crystal, symmetry, system, functional, volume per atom [Å3/atom]
Hg5ZnSe5Te, P3, +3% biaxial strain in the (0001) plane, OFR2, 30
Sc4In3Te, "Cmmm, No. 65", -, r2SCAN meta-GGA, 25